Calculated properties

r2SCAN+rVV10 gives the (101) CsRbPdGe2 surface in Pmma a work function of 1.73 eV.
r²SCAN predicts that the (8-3-52) Lu6MgPt7 surface in R-3 has a work function of 3.44 eV.